Computed values

Crystal & Symmetry & System & Functional & Remark & Result \\
\hline
nitrogen-on-oxygen substitutional defect in InGaZnO$_{4}$ (amorphous, low density, 5.24 g/cm³) & - & O site, d(Ga–O) = 1.80, 1.87 Å and d(Zn–O) = 1.95 Å in the defect-free cell & HSE06 (relaxed in HSE06) & a learned potential made the glass; not checked against measurements, and a related check on crystals missed; one site in one model & effective correlation energy U 0.90 eV \\
a-Si$_{3}$N$_{4}$ with an areal density of 4.3 per nm² for NH$_{2}$ and 4.3 per nm² for NH & - & reaction N-H* + Ru(tmm)(CO)3 → N-Ru(CO)3(tmm·H)* (Ru(tmm)(CO)3 = tricarbonyl(trimethylenemethane)ruthenium) at a full inhibitor layer of 2,2,6,6-tetramethyl-3,5-heptanedione (enol) (bound by Hthd + NH2* → C11H19O2* + NH3; 1.7 per nm²), less one molecule per cell,, A = 1.16 nm², P = 10 Pa & transition-state theory on rev-vdW-DF2//r2SCAN+rVV10 & not checked against measurements; from a constrained structure, not a true saddle; its edge-sharing tetrahedra may be unusually reactive; one patch of a glass that a learned potential made; the reference layer relaxed to a lower form; the slab has a lower form; the true top may be higher; with estimated vibrations & Arrhenius activation energy of the reaction from the adsorbed state (250 °C) 1.09 eV; log10 of the rate constant of the reaction from the adsorbed state in s⁻¹ (250 °C) 2.6; log10 of the reverse rate constant in s⁻¹ (250 °C) 8.3; log10 of the forward rate per site in s⁻¹, ignoring the reverse reaction (250 °C) -5.8 \\
an O vacancy with added H and F near the interface of amorphous SiO2 on amorphous InGaZnO4 (model 2) & - & 0.5 Å into the amorphous InGaZnO4 from interface 2 & HSE06 hybrid DFT & one site in one model & net spin moment (charge state +2) 0.00 μB \\
vanadium disilicide & P6$_{2}$22 & free-standing (10-10) nanofilm (thickness 0.74 nm), 11 atomic layers, symmetric Si termination, as-cut d$_{12}$ = 0.64 Å to the subsurface Si layer & r2SCAN meta-GGA & this method missed its lab check on elements' work functions & work function 4.40 eV \\
w-CoO(0001) with a bridging OH density of 5.7 × 10¹⁴ cm⁻² (Co native oxide model) & - & inhibitor layer of pyridine (bound by pyridine → pyridine*), A = 1.40 nm², θ = 0.7 molecules nm⁻² & transition-state theory on optB88-vdW//r2SCAN+rVV10 & r2SCAN+rVV10 missed its lab check on layers' densities and losses; this layer may not form; this method nearly closes the oxide's gap & log10 of the rate constant of molecular desorption in s⁻¹ (150 °C) 4.7; log10 of the rate constant of molecular desorption in s⁻¹ (250 °C) 7.0; log10 of the rate constant of molecular desorption in s⁻¹ (350 °C) 8.6; log10 of the rate constant of molecular desorption in s⁻¹ (450 °C) 9.7 \\
amorphous SiO$_{2}$ with 4.1 OH/nm² & - & reaction O-H* + SiHCl3 → O-SiCl3* + H2, cell footprint 1.45 nm² & ωB97M-V//r2SCAN+rVV10 & not checked against measurements; one patch of a glass that a learned potential made; the slab has a lower form & reaction energy (from the separated reactants to the adsorbed products) -1.20 eV; reaction energy (from the separated reactants to the separated products) -1.14 eV; desorption energy of the gaseous product 0.06 eV \\
Al(111) + 7.3 H/nm² (adsorbed on the bare surface) & - & simulation cell with a 0.83 nm² cross-section parallel to the surface & r2SCAN+rVV10 & a rebuilt layer, which a real surface needn't reach & number of broken back bonds in the cell 8 \\
otherwise H-covered 4H-SiC(000-1) with bilayer steps & - & reaction Cl* + H* → HCl(g) (recombinative desorption) at an atom of a step's edge and a top atom bonded to it (Si-Cl and C-H), 2.62 nm² cell & ωB97M-V//r2SCAN+rVV10 & r2SCAN+rVV10 missed its lab check on barriers; the saddle may be that of another motion & activation barrier 3.75 eV; reverse barrier (from the adsorbed products) 0.04 eV; overall barrier (largest rise from any state to a later one, desorption included) 4.06 eV \\
MoSi$_{2}$(112) surface reaction Si$_{3}$H$_{8}$* → SiH$_{3}$SiHSiH$_{3}$* + H* (tetragonal structure, Si-terminated slab, 16.9 at./nm² of preadsorbed Si) & - & 1.24 nm² of surface per periodic cell & harmonic transition-state theory on optB88-vdW//rev-vdW-DF2 & the same calculation in rev-vdW-DF2 missed its lab check on clean surfaces' barriers; the layer has a lower arrangement that the search missed; the surface itself rearranges; counts from the reactant's rearranged layer & log10 of the reaction probability per collision from the gas (300 °C) -2.1 \\
Si(111) covered by 1 ML H (one per top Si atom) & - & etch step (*Si)SiF3 → *SiF + SiF2(g) (SiF2 leaving; once the site has reacted with 2 HF), simulation cell with a 1.15 nm² cross-section parallel to the surface & rev-vdW-DF2//r2SCAN+rVV10 & r2SCAN+rVV10 missed its lab check on barriers & activation barrier 2.10 eV; reverse barrier (from the adsorbed products) 0.70 eV \\
initially unpassivated NiAl(110) with chlorine adsorbed to an areal density of 13.0 atoms/nm² & - & simulation cell with a 0.92 nm² cross-section parallel to the surface & r2SCAN+rVV10 & a rebuilt layer, which a real surface needn't reach & mean Bader charge (added Cl bonded to 1 Al) -0.81 e; mean Cl-Al bond length (added Cl bonded to 1 Al) 2.086 Å \\
amorphous In-Ga-O with In:Ga = 1:1 & - & O atom (bonded to 1 In and 3 Ga; 2.91 Å from the defect) at interstitial H (charge -1; as a hydroxyl; nearest metals Ga at 2.6 Å, In at 2.6 Å, In at 2.6 Å, In at 2.7 Å and In at 3.2 Å) & HSE06 on r2SCAN geometries & such values missed their lab check; a learned potential made the glass; it may ionize in a larger cell; metals trap two of the electrons, and in HSE06 such forms are almost never as stable as charge +1 & quadrupole coupling C_Q of ¹⁷O 2.69 MHz \\